First-principles data

Crystal & Symmetry & Theory & Remark & E_f [eV/atom] \\
\hline
CoPdS2 & P-6m2, no. 187 & r2SCAN meta-GGA & - & -0.2 \\
Mn5Co6Ga & Cmmm & vdW-DF-cx & doubtful: it includes the strain energy of another functional's geometry & -0.1 \\
CeAgAuGa2 & P4/nmm & DFT (PBEsol) & - & -0.4 \\
MnRu5Si4 & P4/mmm & SevenNet-0 (machine-learned potential) & not the ground state & -0.5 \\
Sr3Ga2O6 & I4/mmm, no. 139 & r2SCAN meta-GGA & - & -2.7 \\
MnRhP & P-62m, no. 189 & DFT (PBEsol) & - & -0.6 \\
Hf4ZrAg5 & P4/mmm, no. 123 & r2SCAN meta-GGA & - & 0.1 \\
Co9InSn2 & P4/mmm, no. 123 & DFT (PBEsol) & - & 0.1 \\